Relaxed structures from a DFT study of Mn substituting for Co at the coincidence interface of B20 CoSi(001) with O-terminated α-quartz SiO2(0001)

They can include metastable forms and reference structures, such as a clean host or a free molecule. Learned potentials proposed many of the starting structures, and made any amorphous part.

A slab (Co80MnO84Si116, net moment 20.8 μB), relaxed in r2SCAN with the first 53 atoms held:
281
Lattice="8.7644 0 0 -4.3822 17.5288 0 0 0 35.24" pbc="T T F"
Si 1.779 1.91 15.223
Si 1.935 6.838 15.227
Si 5.923 9.866 15.174
Si 1.665 12.05 15.224
Si -2.712 14.77 15.237
Si 5.79 0.029 15.268
Si 5.902 5.007 15.296
O 5.599 11.293 15.894
O 2.257 5.487 15.989
O 2.32 0.68 16.086
O -2.026 13.551 16.119
O 5.605 1.396 16.151
O 0.958 2.953 16.174
O -3.425 15.816 16.23
O 1.158 16.252 16.186
O 5.63 6.295 16.271
O 6.083 8.739 16.335
O 1.351 13.187 16.349
O 1.503 8 16.36
O 1.635 10.843 16.373
O 6.093 3.86 16.478
Si -2.283 12.115 17.011
Si 5.41 2.585 17.376
Si 5.689 7.503 17.513
Co 2.191 9.478 17.699
Si 1.246 11.928 17.727
Si 1.324 3.064 17.773
Si 1.353 16.142 17.834
Si -3.097 16.15 17.826
Co 2.169 0.791 17.932
Co 6.529 5.221 17.875
Co 2.159 5.287 17.875
Si 1.224 7.343 17.906
Co -2.199 9.685 18.043
Co 2.145 14.01 18.05
Co 6.538 0.801 18.093
Co -2.212 14.024 18.121
Si -0.047 0.686 18.599
Si -0.047 5.081 18.567
Si -0.059 9.455 18.641
Si 4.325 13.792 18.649
Co 3.506 2.916 18.703
Si 4.292 5.077 18.677
Si 4.324 9.534 18.676
Co -0.844 11.763 18.687
Si 4.316 0.619 18.761
Co 7.871 2.94 18.836
Co -0.959 7.318 18.767
Co 3.523 7.393 18.766
Si -0.055 13.936 18.759
Co 3.342 11.687 18.855
Co -0.933 16.084 18.909
Co 3.48 16.097 18.883
O 3.844 3.491 6.537
O -0.761 5.775 6.505
O 3.689 8.128 6.61
O -0.444 11.116 6.557
O -0.417 16.077 6.574
O 7.14 1.267 6.731
O 3.515 12.85 6.782
O 1.089 4.452 7.749
O 6.397 2.264 7.753
O 1.148 9.532 7.792
O 1.085 14.442 7.925
O 2.406 15.054 7.935
O 2.389 5.03 8.036
Si -0.182 5.535 7.993
Si 3.532 3.787 8.1
Si 3.532 8.799 8.07
O 2.456 10.097 8.08
Si -0.073 10.659 8.058
Si 3.467 13.756 8.113
Si -0.099 15.625 8.086
Si 7.651 1.363 8.267
O 4.853 14.47 8.534
O 0.301 2 8.615
O 4.866 9.469 8.675
O 0.431 6.814 8.759
O -1.314 9.951 8.802
O -1.335 14.92 8.843
O 2.894 2.536 8.913
O 4.76 4.421 8.933
O 7.416 4.909 8.924
O 0.469 11.815 9.043
O 0.452 16.807 9.043
O 3.005 7.641 9.073
O 7.364 0.18 9.312
O 2.986 12.822 9.345
Si 6.143 9.568 9.648
Si -2.713 14.602 9.604
Si 1.509 2.205 9.672
Si 6.116 4.529 9.795
Si 1.617 7.202 9.772
Si 1.66 12.228 10.038
Si 1.666 17.112 10.049
O 6.435 8.158 10.389
O -2.51 13.232 10.44
O 1.644 0.85 10.518
O 6.43 3.111 10.527
O 1.105 8.463 10.645
O 1.171 3.417 10.685
O -3.092 15.764 10.658
O 1.904 5.98 10.789
O 5.812 10.662 10.799
O 2.123 15.776 10.828
O 5.87 5.645 10.948
O 2.119 10.939 10.899
O 5.531 0.693 11.111
O 1.071 13.344 11.062
Si -2.837 12.094 11.519
Si -2.984 17.128 11.494
Si 1.472 4.68 11.627
Si 6.085 7.119 11.561
Si 1.506 9.652 11.634
Si 5.978 2.117 11.723
Si 1.545 14.67 11.845
O 4.73 7.601 12.309
O 4.551 12.432 12.308
O 0.101 4.945 12.448
O 0.127 10.052 12.37
O 4.407 17.285 12.362
O 4.729 2.751 12.512
O -1.696 17.082 12.465
O -1.659 12.009 12.645
O 0.271 15.275 12.617
O 7.235 1.898 12.724
O 2.689 4.417 12.652
O -1.487 7.056 12.671
O 2.616 9.189 12.706
O 2.718 14.291 12.896
Si 8.18 0.797 13.449
Si 3.838 8.403 13.372
Si -0.638 11.012 13.387
Si -0.65 16.326 13.415
Si 3.778 3.597 13.491
Si -0.539 6.012 13.468
Si 3.831 13.284 13.467
O 0.698 1.522 14.086
O 0.284 17.456 14.109
O 0.655 6.792 14.223
O 4.75 9.492 14.163
O 0.442 11.905 14.204
O 4.721 4.652 14.302
O 4.941 14.138 14.266
O -1.427 10.051 14.434
O 3.054 2.632 14.541
O 3.242 7.378 14.456
O 3.068 12.246 14.478
O -1.493 15.451 14.476
O 7.267 0.055 14.585
O 7.304 5.21 14.551
Co 1.253 2.032 20.021
Si 6.478 4.247 20.005
Si 2.145 4.278 20.013
Co 1.26 6.414 20.046
Co 5.623 6.396 20.028
Si 2.136 8.652 20.028
Co 1.222 10.753 19.994
Co 5.624 2.049 20.085
Si 6.485 8.631 20.068
Co 5.625 10.807 20.122
Si -2.286 12.989 20.101
Si 2.109 13.036 20.119
Co -3.169 15.175 20.129
Si -2.279 17.411 20.121
Si 2.13 17.412 20.126
Co 1.24 15.187 20.174
Si 3.477 2.068 20.882
Si 7.877 2.068 20.899
Co 4.374 4.193 20.941
Si -0.886 6.439 20.852
Si 3.491 6.447 20.865
Si -0.911 10.834 20.866
Si 3.488 10.826 20.914
Co 0.023 4.186 20.959
Co 0.007 8.595 20.969
Co 4.387 8.584 20.976
Co 0.01 12.946 21.007
Co 4.359 12.952 21.047
Si -0.913 15.206 20.974
Si 3.487 15.205 20.955
Co 0.013 17.352 21.04
Co 4.376 17.352 21.035
Co 2.187 5.118 22.213
Co 6.566 5.115 22.174
Co -2.206 9.507 22.233
Co 2.181 9.528 22.214
Co 2.161 0.755 22.257
Co 6.573 0.758 22.267
Si 1.308 2.877 22.293
Si 5.671 2.888 22.284
Si 1.31 7.253 22.252
Si 5.699 7.252 22.262
Si 1.287 11.632 22.325
Si 5.703 11.647 22.341
Co -2.221 13.879 22.27
Co 2.189 13.878 22.293
Si -3.096 16.021 22.36
Si 1.293 16.03 22.378
Co 7.796 2.949 23.146
Si -0.073 5.083 23.069
Si 4.316 5.064 23.078
Co -0.938 7.319 23.119
Co 3.447 7.302 23.117
Si -0.087 9.467 23.114
Si 4.321 9.45 23.119
Si -0.08 13.846 23.149
Si -0.072 0.691 23.17
Si 4.269 0.691 23.176
Co 3.444 2.919 23.156
Co -0.931 11.686 23.2
Co 3.415 11.709 23.218
Si 4.323 13.838 23.193
Co -0.966 16.109 23.187
Co 3.418 16.078 23.212
Co 5.605 2.013 24.408
Si 2.12 4.231 24.448
Co 1.247 6.375 24.373
Co 5.632 6.383 24.389
Co 1.282 10.703 24.433
Co 1.233 2.022 24.456
Si 6.513 4.265 24.499
Si 2.148 8.582 24.457
Si 6.536 8.625 24.504
Co 5.617 10.759 24.465
Co 1.293 15.134 24.486
Co -3.15 15.157 24.515
Si -2.253 12.995 24.563
Si -2.292 17.384 24.63
Si 2.102 17.399 24.604
Si 2.118 12.957 24.657
Si -0.935 15.185 25.212
Si 3.477 2.107 25.346
Si 7.87 2.121 25.299
Co 4.385 4.223 25.314
Co -0.007 4.25 25.313
Si -0.859 6.458 25.287
Si 3.519 6.452 25.283
Co 4.397 8.542 25.309
Co 0.024 8.57 25.308
Si 3.496 10.793 25.384
Co 4.4 12.92 25.429
Co -0.078 13.063 25.372
Si 3.539 15.117 25.428
Co 4.3 17.403 25.385
Si -0.786 10.872 25.46
Co -0.037 17.371 25.484
Co 2.161 5.17 26.491
Co 6.562 5.194 26.578
Co 2.231 9.358 26.59
Co -2.172 9.504 26.596
Co 2.156 0.861 26.712
Co 6.478 1.026 26.652
Co 1.159 11.458 26.812
Co 2.213 16.302 26.768
Si 1.24 2.988 26.869
Si 1.266 7.265 26.877
Si 5.662 7.301 26.868
Co 2.155 13.713 26.856
Mn -2.201 13.948 26.936
Si 5.628 3.089 26.973
Si 5.723 11.584 26.979
Co 0.235 15.168 27.112
Co -0.913 7.349 27.426
Co -3.955 16.074 27.387
Si -1.634 16.354 27.4
Si -0.126 0.885 27.457
Si 4.354 0.953 27.523
Co 3.405 3.126 27.508
Co 7.848 3.068 27.454
Si 4.413 5.192 27.464
Co 3.45 7.253 27.463
Si 4.378 9.401 27.522
Si -0.049 9.467 27.527
Co 3.458 11.513 27.522
Si -0.038 5.182 27.57
Si -0.127 13.013 27.692
Si 4.339 13.596 27.689
Si 2.788 15.232 28.608
Si 1.892 10.371 28.749
Si 2.424 5.54 28.771

A slab (Co80MnO84Si116, net moment 20.4 μB), relaxed in r2SCAN with the first 53 atoms held:
281
Lattice="8.7644 0 0 -4.3822 17.5288 0 0 0 35.24" pbc="T T F"
Si 1.779 1.91 15.223
Si 1.935 6.838 15.227
Si 5.923 9.866 15.174
Si 1.665 12.05 15.224
Si -2.712 14.77 15.237
Si 5.79 0.029 15.268
Si 5.902 5.007 15.296
O 5.599 11.293 15.894
O 2.257 5.487 15.989
O 2.32 0.68 16.086
O -2.026 13.551 16.119
O 5.605 1.396 16.151
O 0.958 2.953 16.174
O -3.425 15.816 16.23
O 1.158 16.252 16.186
O 5.63 6.295 16.271
O 6.083 8.739 16.335
O 1.351 13.187 16.349
O 1.503 8 16.36
O 1.635 10.843 16.373
O 6.093 3.86 16.478
Si -2.283 12.115 17.011
Si 5.41 2.585 17.376
Si 5.689 7.503 17.513
Co 2.191 9.478 17.699
Si 1.246 11.928 17.727
Si 1.324 3.064 17.773
Si 1.353 16.142 17.834
Si -3.097 16.15 17.826
Co 2.169 0.791 17.932
Co 6.529 5.221 17.875
Co 2.159 5.287 17.875
Si 1.224 7.343 17.906
Co -2.199 9.685 18.043
Co 2.145 14.01 18.05
Co 6.538 0.801 18.093
Co -2.212 14.024 18.121
Si -0.047 0.686 18.599
Si -0.047 5.081 18.567
Si -0.059 9.455 18.641
Si 4.325 13.792 18.649
Co 3.506 2.916 18.703
Si 4.292 5.077 18.677
Si 4.324 9.534 18.676
Co -0.844 11.763 18.687
Si 4.316 0.619 18.761
Co 7.871 2.94 18.836
Co -0.959 7.318 18.767
Co 3.523 7.393 18.766
Si -0.055 13.936 18.759
Co 3.342 11.687 18.855
Co -0.933 16.084 18.909
Co 3.48 16.097 18.883
O 3.845 3.488 6.537
O -0.762 5.776 6.506
O 3.689 8.129 6.608
O -0.448 11.114 6.556
O -0.414 16.076 6.573
O 7.138 1.267 6.731
O 3.517 12.85 6.782
O 1.09 4.452 7.744
O 6.396 2.264 7.753
O 1.151 9.534 7.786
O 1.086 14.441 7.926
O 2.407 15.055 7.935
O 2.389 5.028 8.039
Si -0.181 5.533 7.992
Si 3.533 3.784 8.1
Si 3.533 8.799 8.07
O 2.457 10.097 8.082
Si -0.072 10.659 8.056
Si 3.468 13.758 8.113
Si -0.097 15.623 8.085
Si 7.65 1.364 8.267
O 4.856 14.47 8.53
O 0.301 1.999 8.613
O 4.869 9.467 8.673
O 0.432 6.812 8.758
O -1.311 9.95 8.803
O -1.332 14.917 8.843
O 2.894 2.533 8.912
O 4.76 4.418 8.933
O 7.417 4.906 8.922
O 0.47 11.816 9.04
O 0.45 16.807 9.041
O 3.005 7.64 9.072
O 7.363 0.18 9.312
O 2.986 12.825 9.345
Si 6.145 9.567 9.647
Si -2.712 14.602 9.602
Si 1.508 2.205 9.671
Si 6.117 4.527 9.795
Si 1.617 7.202 9.772
Si 1.659 12.229 10.036
Si 1.664 17.112 10.047
O 6.436 8.157 10.389
O -2.512 13.231 10.439
O 1.64 0.853 10.522
O 6.43 3.11 10.527
O 1.104 8.466 10.641
O 1.17 3.422 10.678
O -3.091 15.765 10.655
O 1.903 5.984 10.793
O 5.813 10.661 10.798
O 2.121 15.776 10.827
O 5.871 5.644 10.946
O 2.119 10.941 10.899
O 5.529 0.693 11.111
O 1.068 13.344 11.06
Si -2.836 12.093 11.518
Si -2.984 17.128 11.494
Si 1.473 4.681 11.626
Si 6.086 7.117 11.561
Si 1.508 9.653 11.633
Si 5.98 2.115 11.723
Si 1.545 14.669 11.844
O 4.733 7.598 12.311
O 4.553 12.43 12.31
O 0.13 10.05 12.371
O 4.409 17.279 12.365
O 4.733 2.749 12.515
O 0.103 4.942 12.45
O -1.693 17.08 12.462
O 2.692 4.413 12.648
O -1.656 12.009 12.642
O 0.273 15.273 12.62
O 7.238 1.894 12.721
O -1.484 7.053 12.669
O 2.619 9.187 12.701
O 2.72 14.289 12.892
Si 8.181 0.795 13.449
Si 3.839 8.402 13.371
Si -0.637 11.012 13.387
Si -0.65 16.326 13.415
Si 3.78 3.596 13.491
Si -0.538 6.01 13.468
Si 3.832 13.282 13.467
O 0.699 1.521 14.086
O 0.284 17.456 14.109
O 0.655 6.792 14.223
O 4.75 9.492 14.163
O 0.442 11.906 14.204
O 4.721 4.652 14.303
O 4.941 14.137 14.267
O -1.427 10.051 14.433
O 3.054 2.633 14.541
O 3.241 7.379 14.455
O 3.068 12.245 14.478
O -1.494 15.452 14.476
O 7.267 0.054 14.585
O 7.304 5.21 14.551
Co 1.253 2.034 20.021
Si 6.476 4.248 20.005
Si 2.147 4.276 20.015
Co 5.62 6.395 20.032
Si 2.137 8.65 20.028
Co 1.222 10.752 19.995
Co 5.621 2.05 20.083
Co 1.255 6.405 20.054
Si 6.481 8.628 20.068
Co 5.625 10.807 20.118
Si -2.288 12.99 20.099
Si 2.111 13.037 20.117
Co -3.169 15.182 20.122
Si -2.282 17.413 20.117
Si 2.13 17.412 20.126
Co 1.238 15.188 20.173
Si 3.475 2.071 20.884
Si 7.876 2.067 20.899
Co 4.373 4.194 20.944
Si -0.891 6.439 20.857
Si 3.492 6.447 20.874
Si -0.913 10.831 20.863
Si 3.489 10.826 20.915
Si 3.487 15.204 20.948
Co 0.024 4.188 20.964
Co 0.01 8.587 20.966
Co 4.384 8.582 20.976
Co 0.01 12.947 21.002
Co 4.359 12.951 21.038
Si -0.917 15.204 20.97
Co 0.01 17.351 21.041
Co 4.372 17.352 21.036
Co 2.179 5.114 22.213
Co 6.568 5.114 22.178
Co -2.21 9.497 22.227
Co 2.181 9.523 22.213
Co 2.161 0.753 22.256
Co 6.571 0.761 22.269
Si 1.309 2.877 22.298
Si 5.67 2.893 22.281
Si 1.312 7.25 22.265
Si 5.695 7.25 22.273
Si 1.293 11.636 22.315
Si 5.699 11.641 22.336
Co -2.218 13.879 22.271
Co 2.188 13.89 22.291
Si -3.096 16.02 22.344
Si 1.289 16.03 22.383
Co 7.793 2.954 23.146
Si -0.07 5.086 23.08
Si 4.314 5.069 23.086
Co -0.938 7.312 23.123
Co 3.453 7.301 23.128
Si 4.33 9.449 23.121
Si -0.088 9.469 23.098
Si -0.073 13.84 23.136
Si -0.077 0.689 23.17
Si 4.271 0.694 23.167
Co 3.438 2.931 23.163
Co -0.931 11.682 23.18
Co 3.418 11.705 23.193
Si 4.318 13.83 23.178
Co -0.968 16.104 23.19
Co 3.406 16.07 23.224
Co 5.599 2.021 24.395
Co 1.25 6.379 24.402
Co 5.637 6.375 24.406
Si 2.159 8.603 24.439
Co 1.286 10.72 24.416
Co 1.241 2.016 24.458
Si 2.125 4.238 24.486
Si 6.512 4.266 24.519
Si 6.526 8.614 24.503
Co 5.638 10.752 24.471
Co 1.285 15.131 24.517
Co -3.162 15.152 24.486
Si -2.244 12.987 24.56
Si -2.301 17.377 24.618
Si 2.102 17.395 24.611
Si 2.148 12.962 24.661
Si -0.964 15.151 25.196
Si 3.478 2.078 25.342
Si 7.89 2.115 25.286
Co -0.004 4.242 25.324
Co 4.378 4.222 25.334
Si 3.528 6.437 25.306
Si -0.87 6.458 25.303
Co 4.402 8.54 25.337
Co 0.003 8.596 25.285
Co -0.028 13.026 25.327
Si 3.514 10.818 25.358
Si -0.788 10.851 25.42
Co 4.41 12.935 25.405
Si 3.542 15.127 25.446
Co 4.286 17.366 25.376
Co -0.023 17.353 25.451
Co 2.239 9.43 26.548
Co 6.479 1.054 26.597
Co 2.175 5.152 26.57
Co 6.561 5.206 26.61
Si 1.309 7.328 26.623
Co -2.167 9.499 26.608
Co 2.146 0.797 26.696
Co -2.2 13.866 26.743
Co 1.127 11.493 26.843
Si 1.253 2.957 26.882
Si 5.667 7.291 26.94
Si 5.746 11.582 26.924
Co 2.209 13.778 26.867
Si 5.625 3.105 27.019
Co 0.155 15.096 27.04
Mn 2.129 16.341 27.095
Si -0.141 0.827 27.446
Co 7.845 3.019 27.441
Co -3.845 16.018 27.368
Si -1.575 16.311 27.424
Si 4.382 0.899 27.507
Co 3.433 3.019 27.473
Si 4.302 5.168 27.526
Co 3.417 7.296 27.483
Co -0.835 7.351 27.484
Si 4.378 9.416 27.524
Si -0.042 9.498 27.516
Co 3.502 11.537 27.497
Si -0.066 5.099 27.583
Si -0.264 13.02 27.625
Si 4.503 13.578 27.644
Si 1.618 6.347 28.743
Si 1.942 10.407 28.73
Si 3.135 15.032 28.791

A slab (Co80MnO84Si116, net moment 25.2 μB), relaxed in r2SCAN with the first 53 atoms held:
281
Lattice="8.7644 0 0 -4.3822 17.5288 0 0 0 35.24" pbc="T T F"
Si 1.779 1.91 15.223
Si 1.935 6.838 15.227
Si 5.923 9.866 15.174
Si 1.665 12.05 15.224
Si -2.712 14.77 15.237
Si 5.79 0.029 15.268
Si 5.902 5.007 15.296
O 5.599 11.293 15.894
O 2.257 5.487 15.989
O 2.32 0.68 16.086
O -2.026 13.551 16.119
O 5.605 1.396 16.151
O 0.958 2.953 16.174
O -3.425 15.816 16.23
O 1.158 16.252 16.186
O 5.63 6.295 16.271
O 6.083 8.739 16.335
O 1.351 13.187 16.349
O 1.503 8 16.36
O 1.635 10.843 16.373
O 6.093 3.86 16.478
Si -2.283 12.115 17.011
Si 5.41 2.585 17.376
Si 5.689 7.503 17.513
Co 2.191 9.478 17.699
Si 1.246 11.928 17.727
Si 1.324 3.064 17.773
Si 1.353 16.142 17.834
Si -3.097 16.15 17.826
Co 2.169 0.791 17.932
Co 6.529 5.221 17.875
Co 2.159 5.287 17.875
Si 1.224 7.343 17.906
Co -2.199 9.685 18.043
Co 2.145 14.01 18.05
Co 6.538 0.801 18.093
Co -2.212 14.024 18.121
Si -0.047 0.686 18.599
Si -0.047 5.081 18.567
Si -0.059 9.455 18.641
Si 4.325 13.792 18.649
Co 3.506 2.916 18.703
Si 4.292 5.077 18.677
Si 4.324 9.534 18.676
Co -0.844 11.763 18.687
Si 4.316 0.619 18.761
Co 7.871 2.94 18.836
Co -0.959 7.318 18.767
Co 3.523 7.393 18.766
Si -0.055 13.936 18.759
Co 3.342 11.687 18.855
Co -0.933 16.084 18.909
Co 3.48 16.097 18.883
O 3.845 3.483 6.537
O -0.759 5.768 6.503
O 3.688 8.121 6.611
O -0.45 11.105 6.555
O -0.42 16.067 6.572
O 7.14 1.264 6.731
O 3.516 12.844 6.785
O 6.397 2.261 7.751
O 1.09 4.447 7.751
O 1.151 9.531 7.79
O 1.087 14.439 7.928
O 2.408 15.053 7.932
O 2.39 5.026 8.035
Si -0.181 5.531 7.992
Si 3.533 3.782 8.1
Si 3.532 8.796 8.07
O 2.458 10.095 8.079
Si -0.073 10.656 8.057
Si 3.469 13.755 8.114
Si -0.098 15.621 8.086
Si 7.651 1.361 8.267
O 4.855 14.47 8.533
O 0.301 1.998 8.612
O 4.869 9.465 8.672
O 0.432 6.813 8.754
O -1.311 9.952 8.808
O -1.331 14.917 8.849
O 2.895 2.532 8.915
O 4.761 4.417 8.931
O 7.417 4.907 8.923
O 0.471 11.817 9.036
O 0.451 16.808 9.038
O 3.005 7.64 9.075
O 7.364 0.179 9.313
O 2.987 12.824 9.347
Si 6.143 9.564 9.649
Si -2.712 14.597 9.604
Si 1.509 2.2 9.671
Si 6.117 4.526 9.794
Si 1.615 7.199 9.771
Si 1.658 12.228 10.035
Si 1.663 17.112 10.046
O 6.435 8.153 10.387
O -2.513 13.222 10.434
O 1.641 0.842 10.514
O 6.431 3.107 10.525
O 1.101 8.459 10.644
O 1.17 3.411 10.686
O -3.09 15.755 10.664
O 1.898 5.976 10.787
O 5.809 10.655 10.802
O 2.119 15.774 10.825
O 5.869 5.641 10.947
O 2.114 10.937 10.895
O 5.527 0.691 11.11
O 1.068 13.341 11.06
Si -2.837 12.089 11.518
Si -2.983 17.123 11.494
Si 1.473 4.675 11.626
Si 6.087 7.114 11.56
Si 1.507 9.649 11.632
Si 5.979 2.114 11.722
Si 1.544 14.668 11.843
O 4.736 7.595 12.313
O 4.553 12.43 12.311
O 0.131 10.046 12.375
O 4.409 17.279 12.365
O 4.733 2.748 12.515
O 0.104 4.937 12.453
O -1.693 17.083 12.464
O 2.694 4.414 12.647
O -1.655 12.005 12.64
O 0.272 15.273 12.618
O 7.237 1.892 12.719
O -1.481 7.05 12.666
O 2.623 9.186 12.696
O 2.719 14.289 12.891
Si 8.181 0.794 13.448
Si 3.841 8.401 13.371
Si -0.636 11.01 13.387
Si -0.65 16.326 13.415
Si 3.78 3.595 13.49
Si -0.537 6.008 13.468
Si 3.832 13.283 13.467
O 0.698 1.521 14.087
O 0.285 17.455 14.109
O 0.655 6.791 14.222
O 4.751 9.492 14.162
O 0.442 11.906 14.204
O 4.721 4.651 14.303
O 4.941 14.138 14.266
O -1.427 10.051 14.435
O 3.053 2.633 14.54
O 3.241 7.38 14.455
O 3.068 12.246 14.478
O -1.494 15.451 14.475
O 7.267 0.054 14.585
O 7.304 5.21 14.551
Co 1.248 2.033 20.023
Si 2.145 4.273 20.013
Si 6.48 4.252 20.011
Co 5.617 6.387 20.041
Si 2.138 8.649 20.03
Co 1.222 10.751 19.995
Co 5.623 2.06 20.079
Co 1.255 6.399 20.065
Si 6.482 8.628 20.071
Co 5.625 10.805 20.119
Si -2.289 12.988 20.098
Si 2.106 13.034 20.114
Co -3.17 15.18 20.119
Si -2.284 17.412 20.111
Si 2.128 17.414 20.122
Co 1.236 15.191 20.168
Si 3.474 2.069 20.871
Si 7.876 2.072 20.9
Si -0.892 6.443 20.865
Si 3.494 6.455 20.881
Si -0.914 10.829 20.863
Si 3.487 10.822 20.914
Si 3.486 15.203 20.943
Co 0.025 4.195 20.967
Co 4.368 4.189 20.972
Co 0.012 8.585 20.968
Co 4.388 8.58 20.981
Co 0.005 12.946 21
Co 4.358 12.949 21.036
Si -0.921 15.2 20.967
Co 0.002 17.351 21.035
Co 4.38 17.356 21.035
Co 2.195 5.101 22.211
Co 6.571 5.117 22.188
Co -2.211 9.5 22.233
Co 2.181 9.52 22.216
Co 2.162 0.774 22.252
Co 6.57 0.761 22.259
Si 1.297 2.884 22.301
Si 5.689 2.895 22.279
Si 1.313 7.247 22.277
Si 5.697 7.252 22.288
Si 1.286 11.631 22.312
Si 5.696 11.641 22.337
Co -2.226 13.877 22.272
Co 2.186 13.884 22.28
Si -3.103 16.012 22.344
Si 1.288 16.03 22.366
Si -0.067 5.083 23.097
Si 4.326 5.076 23.113
Co -0.927 7.312 23.13
Co 3.452 7.294 23.139
Si 4.329 9.448 23.125
Si -0.089 9.471 23.101
Si -0.086 13.838 23.134
Si -0.088 0.699 23.166
Si 4.278 0.685 23.153
Co 3.429 2.942 23.17
Co 7.796 2.96 23.162
Co -0.939 11.681 23.185
Co 3.414 11.702 23.189
Si 4.315 13.832 23.173
Co -0.98 16.096 23.181
Co 3.412 16.072 23.197
Co 5.603 2.022 24.393
Co 1.271 6.36 24.417
Co 5.644 6.385 24.418
Si 2.162 8.602 24.441
Co 1.279 10.722 24.422
Co 1.247 2.011 24.45
Si 2.135 4.221 24.536
Si 6.512 4.273 24.537
Si 6.529 8.62 24.512
Co 5.636 10.76 24.473
Co 1.281 15.129 24.466
Co -3.171 15.152 24.499
Si -2.25 12.998 24.572
Si 2.127 12.964 24.629
Si -2.308 17.365 24.594
Si 2.106 17.404 24.59
Si -0.939 15.157 25.227
Si 3.503 2.008 25.333
Si 7.859 2.091 25.312
Si 3.542 6.423 25.325
Si -0.851 6.469 25.303
Co 4.406 8.545 25.34
Co 0.007 8.607 25.292
Co -0.049 13.038 25.323
Co 4.279 17.399 25.348
Co 0.008 4.227 25.353
Co 4.367 4.161 25.365
Si 3.513 10.826 25.354
Si -0.792 10.868 25.438
Co 4.389 12.949 25.4
Si 3.498 15.132 25.403
Co -0.024 17.324 25.384
Co 2.241 9.439 26.538
Co 2.212 5.124 26.629
Co 6.618 5.236 26.629
Si 1.328 7.328 26.608
Co -2.174 9.517 26.619
Co 2.163 0.762 26.674
Co 6.35 1.072 26.702
Co 2.107 13.745 26.833
Co -2.228 13.916 26.777
Co 2.185 16.337 26.789
Si 1.271 2.917 26.903
Si 5.689 7.311 26.943
Co 1.118 11.492 26.864
Si 5.717 11.613 26.939
Si 5.707 3.21 27.007
Co 0.175 15.265 27.164
Co 4.742 15.992 27.345
Si -0.173 0.8 27.432
Co 7.873 2.995 27.457
Co 3.425 7.314 27.479
Co -0.803 7.357 27.498
Si 4.37 9.442 27.519
Si -0.041 9.508 27.529
Co 3.466 11.572 27.495
Si -1.802 16.189 27.469
Si 4.341 0.281 27.617
Si -0.034 5.085 27.604
Si 4.348 5.208 27.576
Si -0.259 13.083 27.605
Si 4.385 13.632 27.623
Mn 3.514 2.843 27.776
Si 2.792 15.196 28.601
Si 1.983 10.351 28.737
Si 1.588 6.407 28.755
